Calculated properties

PBEsol run on intermetallic Ni₄Cu (R-3m) finished: heat of formation = 0.0 eV per atom
r2SCAN run on manganese indium carbide (Mn₂InC) (P6₃/mmc) finished: heat of formation = -0.1 eV per atom
r2SCAN run on manganese iron boride (MnFeB) (Ima2) finished: heat of formation = -0.2 eV per atom
r2SCAN run on tungsten ruthenium silicide (WRuSi) (Pnma) finished: heat of formation = -0.3 eV per atom
r2SCAN run on YGe3N5 (Pna21) finished: heat of formation = -0.5 eV per atom
r2SCAN run on iron palladium arsenide (FePdAs) (I-4m2) finished: heat of formation = -0.1 eV per atom
r2SCAN+rVV10 run on gold aluminum titanium sulfide (AuAl₂TiS₅) (Pc) finished: heat of formation = -1.2 eV per atom
r2SCAN+U run on PrCoO3 (Cmcm) finished: heat of formation = -2.4 eV per atom
r2SCAN run on TiW3Mn4 (Im-3m) finished: heat of formation = 0.1 eV per atom
r2SCAN+rVV10 run on tungsten gold phosphide (W₂Au₃P₆) (Pmn2₁), NSP calculation finished: heat of formation = -0.2 eV per atom
r2SCAN run on Zn3ZrS5 (Pmma) finished: heat of formation = -1.2 eV per atom
r2SCAN+rVV10 run on Au6AlP3 (P-1) finished: heat of formation = -0.1 eV per atom
r2SCAN run on magnesium silicide (Mg₄Si) (P-42₁c) finished: heat of formation = 0.1 eV per atom
r2SCAN run on intermetallic Ag₂IrGa (P2₁/m), NSP calculation finished: heat of formation = -0.2 eV per atom
r2SCAN+rVV10 run on TcCCl₇ (C2/m) finished: heat of formation = -0.7 eV per atom
r2SCAN run on Hf2Mn3Co (R-3m) finished: heat of formation = -0.2 eV per atom
r2SCAN run on Hf5Co8Rh2In5 (I4/m) finished: heat of formation = -0.4 eV per atom
r2SCAN+rVV10 run on ArSe₂ (P2₁) finished: heat of formation = 0.0 eV per atom
r2SCAN+rVV10 run on Sn3Sb2Te6 (R-3m) finished: heat of formation = -0.2 eV per atom
r2SCAN+rVV10 run on BaMgAsF (P63mc) finished: heat of formation = -2.3 eV per atom
r2SCAN run on strontium lanthanum zinc oxide (SrLa₂ZnO₅) (P4/mmm) finished: heat of formation = -2.8 eV per atom
r2SCAN+rVV10 run on gallium tin oxide (Ga₄SnO₈) (C2/m), NSP calculation finished: heat of formation = -2.1 eV per atom
r2SCAN+U run on Sr₂YMn₂FeO₉ (P3) finished: heat of formation = -2.6 eV per atom
r2SCAN run on BaZnTi2N4 (P4/nmm) finished: heat of formation = -1.3 eV per atom